Simulation summary

Formula & Case & Theory & Remark & Result \\
\hline
gas-phase reaction AlH2(acac) → AlH(CH3C(O)CHC(CH2)O) + H2 & acac: acetylacetonate & RPBE//PBE0-D3(BJ) & the same calculation in ωB97M-V missed its lab check on main-group barriers & enthalpy of activation at 298 K for a single step 184.3 kJ mol⁻¹ \\
the gas-phase ligand exchange Ru(C2H5)Cp(CO)2 + AlCl3 → RuCpCl(CO)2 + Al(C2H5)Cl2 & - & PBE0-D3(BJ)//ωB97X-D3(BJ) & not checked against measurements; the saddle lies below the separated products & enthalpy of activation at 298 K (singlet pathway, from separated reactants) 32.4 kJ mol⁻¹ \\
gas-phase reaction MoCpEt(CO)3 → MoCpH(CO)3 + C2H4 & - & ωB97M-V//PBE0-D3(BJ) & not checked against measurements & ΔH‡ (298 K), one step 203.9 kJ mol⁻¹; Gibbs activation energy of the one-step reaction at 298 K and 1 bar 202 kJ mol⁻¹; Gibbs activation energy of the one-step reaction at 500 K and 1 bar 200 kJ mol⁻¹; Gibbs activation energy of the one-step reaction at 700 K and 1 bar 198 kJ mol⁻¹ \\
gas-phase ligand redistribution reaction Si(CH3)3(N(CH3)2) + BH3 → SiH(CH3)2(N(CH3)2) + BH2CH3 & - & ωB97M-V//ωB97X-D3(BJ) & not checked against measurements & enthalpy of activation at 298 K (singlet pathway, from separated reactants) 32.5 kJ mol⁻¹ \\
the gas-phase reaction BCl2(NHMe) → BHCl2 + HN=CH2 & - & ωB97M(2)//PBE0-D3(BJ) & not checked against measurements & ΔH‡ (298 K), one step 277.6 kJ mol⁻¹ \\
the gas-phase abstraction SiH2(CH3)2 + OH → SiH2(CH2)(CH3) + H2O & - & PW6B95-D3(BJ)//ωB97X-D3(BJ) & the same calculation in ωB97M-V missed its lab check on activation energies & activation enthalpy at 298 K relative to the separated reactants on the doublet surface -6.1 kJ mol⁻¹ \\
gas-phase reaction Sc(MeCp)3 → Sc(cyclo[C(CH2)CHCHCHCH])(MeCp) + MeCpH & MeCpH: 1-methylcyclopentadiene & r2SCAN+rVV10//PBE0-D3(BJ) & the same calculation in ωB97M-V missed its lab check on main-group barriers; the saddle lies below the separated products; a bond opens before this saddle, over an unknown barrier & enthalpy of activation at 298 K for a single step 148.0 kJ mol⁻¹ \\
the gas-phase reaction Ta(NtBu)Et3 → Ta(NtBu)HEt2 + C2H4 & - & r2SCAN-D4//PBE0-D3(BJ) & not checked against measurements; the saddle lies below the separated products & ΔH‡ (298 K), one step 118.0 kJ mol⁻¹ \\
gas-phase reaction CrO2(OiPr)2 → CrO2H(OiPr) + Me2CO & - & CCSD(T)//PBE0-D3(BJ) & not checked against measurements & ΔH‡ (298 K), one step 178.5 kJ mol⁻¹ \\
gas-phase reaction Pt(MeCp)(CH3)3 → Pt(CH3)2 + cyclo[C(CH3)CH(CH3)CHCHCH] & - & RPBE//PBE0-D3(BJ) & the same calculation in ωB97M-V missed its lab check on main-group barriers & enthalpy of activation at 298 K for a single step 175.6 kJ mol⁻¹ \\
the gas-phase reaction MoOF4 + SiH3OH → MoO(OSiH3)F3 + HF & second reactant: a molecular model of a lone silanol, in its smallest model; surface modeled: silica & CCSD(T)//ωB97X-D3(BJ) & not checked against measurements; its basis overbinds saddles with such heavy atoms, so the barrier is probably too low & enthalpy of activation at 298 K (singlet pathway, from separated reactants) 4.3 kJ mol⁻¹ \\
gas-phase ligand exchange NbH3Cp2 + Al(CH3)3 → NbH2(CH3)Cp2 + AlH(CH3)2 & - & r2SCAN-D4//ωB97X-D3(BJ) & not checked against measurements & enthalpy of activation at 298 K (singlet pathway, from separated reactants) 102.5 kJ mol⁻¹ \\
gas-phase reaction Hf(MeCp)(OiPr)3 → Hf(MeCp)(OH)(OiPr)2 + propene & - & PBE0-D3(BJ) & not checked against measurements & ΔH‡ (298 K), one step 257.3 kJ mol⁻¹; Δ‡S (one step, 298 K, 1 bar) 9 J/(mol K) \\
the gas-phase reaction La(NMe2)3 + NH3 → La(NH2)(NMe2)2 + HNMe2 & - & ωB97M(2)//PBE0-D3(BJ) & not checked against measurements; the saddle lies below the separated products; the reactants first form a complex; the barrier from the reactants' complex may be much higher & enthalpy of activation, ΔH‡, at T = 298 K for a single step, with separated reactants as the zero of enthalpy -35.1 kJ mol⁻¹ \\
gas-phase reaction CH3CH(CH3)NCCH2 → CH3CHCH2 + CH2CNH & - & optB88-vdW//ωB97M-V & the same calculation in ωB97M-V missed its lab check on main-group barriers & enthalpy of activation at 298 K for a single step 221.3 kJ mol⁻¹ \\
reaction of SiH(CH3)3 with SiH4 to form CH3Si(CH3)2SiH3 and H2 in the gas phase & - & CCSD(T)//ωB97X-D3(BJ) & not checked against measurements & enthalpy of activation at 298 K (singlet pathway, from separated reactants) 315.2 kJ mol⁻¹ \\